Simulation summary

| compound | case | method | remark | harmonic wavenumber [cm-1] | anharmonic wavenumber (Morse estimate) [cm-1] | harmonic wavenumber with D in place of H [cm-1] |
|---|---|---|---|---|---|---|
| a-SiO2 surface at a coverage of 4.1 OH/nm² | band of the symmetric C-H stretch of CH2 bonded to two C (mixed with the symmetric C-H stretch of CH3 bonded to C; one mode per cell) at the reacting site before the step O-H* + O-Si(nPr)Cl2* → (O)2Si(nPr)Cl* + HCl (earlier: Si(nPr)Cl3 binds at O-H and loses Cl as HCl), A_cell = 1.5 nm² | r2SCAN+rVV10 | such values missed their lab check in r2SCAN+rVV10; one small patch, and a learned potential made the glass | 3015 | 2886 | 2196 |